Computed values

crystal & space group & system & theory & remark & result \\
\hline
free-standing ZrO$_{2}$ slab (parent phase: tetragonal P42/nmc, orientation: (100), cation layers: 8) & - & indexed on a 3.6 × 3.6 × 5.2 Å cell, 2×1 cell, bare & r2SCAN+rVV10 & not checked against measurements; it may have no barrier to the lower form; only metastable & out-of-plane distance between metal-ion layers 1 and 2, numbered from the termination with the higher vacuum level 1.612 Å; out-of-plane distance between metal-ion layers 2 and 3, numbered from the termination with the higher vacuum level 1.947 Å; out-of-plane distance between metal-ion layers 3 and 4, numbered from the termination with the higher vacuum level 1.761 Å; out-of-plane distance between metal-ion layers 4 and 5, numbered from the termination with the higher vacuum level 1.847 Å; out-of-plane distance between metal-ion layers 5 and 6, numbered from the termination with the higher vacuum level 1.745 Å; out-of-plane distance between metal-ion layers 6 and 7, numbered from the termination with the higher vacuum level 1.969 Å \\
single In adatom on the Ni(111) surface & - & - & transition-state theory on RPBE & the same calculation in r2SCAN+rVV10 missed its lab check on barriers; only a scale, as the barrier is under 3 kT & adatom hop rate per path along the easy diffusion direction at 25 °C 2.7e+11 s⁻¹; adatom hop rate per path along the easy diffusion direction at 100 °C 3.3e+11 s⁻¹; adatom hop rate per path along the easy diffusion direction at 250 °C 4.2e+11 s⁻¹; adatom hop rate per path along the easy diffusion direction at 400 °C 4.8e+11 s⁻¹ \\
gaseous As(NCO)3 & - & name: tris(isocyanato)arsine & CCSD(T)//ωB97X-D3(BJ) & not checked against measurements & vertical ionization potential 10.63 eV; adiabatic ionisation energy 9.94 eV; EA (adiabatic) 1.64 eV; VDE of the anion 3.93 eV \\
amorphous La2Si2O7 & - & reaction Si-O + NH3 → Si-NH2 + H-O of one molecule with one Si-O bond, at one 1.64 Å bond picked for a low product, with the attacked Si bonded to 4 O, and the leaving O to 1 Si and 2 La at angles of 86° and 165° to the bond & transition-state theory on r2SCAN+rVV10 & not checked against measurements; a learned potential made the glass; other bonds change too; may be several orders of magnitude too high; the search is unsure in glasses with a metal; rough, as the saddle's unstable mode wasn't resolved; no tunnelling or back reaction & log10(r/s⁻¹) for the per-bond rate r at 25 °C and an equilibrium gas pressure of 1 bar -35.2 \\
single Pd adatom on the Si-terminated surface of the MnP-type PdSi(100) slab & - & ideal cut & RPBE & the same calculation in r2SCAN missed its lab check on pure metals' adatoms; its lowest form is Pd on Si's site plus Si adatom; a lower path may exist; a lower form of the defect may exist; may not be converged with the cell's size; another, rearranged cut of this plane is lower; this ideal face wouldn't be stable in equilibrium & E$_{m}$ (⊥ [010]) 0.53 eV; diffusion activation energy Q = E$_{f}$ + E$_{m}$ across [010], stoichiometric crystal at 300 °C 0.87 eV; migration energy perpendicular to [010] referenced to the lowest metastable state on the path 0.38 eV; E$_{saddle}$ (⊥ [010], relative to the unreconstructed defect) 0.36 eV \\
θ-TaN(0001), with a full layer of NH in the places of the next N & - & Si atom (in C3H9Si; bonded to 3 C, and to N of the surface) of the adsorbed product of the step N-H* + SiMe3(NMe2) → N-SiMe3* + HNMe2, coverage 1.12 per nm² & r2SCAN+rVV10 & an idealized termination; the program warned about the relaxation's electronic state; the product may have lower forms & Si–C bond length 1.89 Å; Si–N(surf) bond length 1.73 Å; z − z(top heavy atom of the adsorbate-free surface) 1.9 Å \\
a C dangling bond (backed by three C) near the interface of SiO2 on diamond(111) & - & 0.7 Å into the diamond from interface 1, total charge 0, reaction: C• + H2O → C-OH + H & HISS + transition-state theory with a kT/h prefactor & one path at one site in one model; not checked against measurements & log10(k$_{f}$/s⁻¹) with zero-point energy correction at 125 °C -28.0; log10(k$_{f}$/s⁻¹) with zero-point energy correction at 400 °C -11.0; log10(k$_{rev}$/s⁻¹) with zero-point energy correction at 125 °C -0.4; log10(k$_{rev}$/s⁻¹) with zero-point energy correction at 400 °C 5.3 \\
In-Ga-Zn oxide (amorphous, 1:3:6 metal atomic ratio) & - & Zn atom (bonded to 3 O; 1.44 Å from the defect) at an O vacancy with one H 4.2 Å away (charge -1; as H on metal; the missing O was bonded to 1 Ga and 3 Zn; the metals nearest to the vacant site are Zn at 1.4 Å, Zn at 1.4 Å, Zn at 1.6 Å, Zn at 3.4 Å and Zn at 3.4 Å) & HSE06 on r2SCAN geometries & such values missed their lab check; a learned potential made the glass; metals trap two of the electrons, and in HSE06 such forms are almost never as stable as charge +1 & ⁶⁷Zn quadrupole coupling constant (C_Q) 22.1 MHz \\
OH-terminated amorphous SiO$_{2}$ (4.1 OH/nm²) & - & reaction O-H* + O-VCl3* → (O)2VCl2* + HCl (later ligand exchange; following O-H* + VCl4 → O-VCl3* + HCl; the grafted V is bonded to one O and one OH of the surface), 1.45 nm² cell & r2SCAN+rVV10 & not checked against measurements; one patch of a glass that a learned potential made & reaction energy to the separated products 0.77 eV; reaction energy, final state = products on the surface before desorption 0.43 eV; product desorption energy 0.34 eV \\
antipolar orthorhombic Pbca ZrO$_{2}$ with cation fractions of 6.25% calcium and 12.5% niobium & - & stress-free, one quasi-random Zr26Nb4Ca2O64 cell & GGA-PBEsol & not checked against measurements & energy above the polar orthorhombic phase (Pca2_1) -8.2 meV per formula unit \\
ScAl & Pm-3m & vacancy-mediated migration of calcium, on Sc's site, paired with a vacancy of Sc & RPBE on r2SCAN geometries & not checked against measurements & solute–vacancy binding energy (positive = attractive) 0.11 eV \\
reaction IrCp(CO)2* → Ir(cyclo[CCHCHCHCH])(CO)2* + H* on Ir(111) precovered with 3.7 NH per nm² & - & 1.61 nm² cell & rev-vdW-DF2 & this method missed its lab check on clean surfaces' barriers; the layer has a lower arrangement that the search missed; the layer rearranges into a higher form than its reference, and a lower one may exist; the search may have missed a lower arrangement of the layer & TS energy vs. gas-phase reactant -2.05 eV; difference in gas-referenced transition-state energy between the covered and clean surfaces (covered − clean) 0.81 eV \\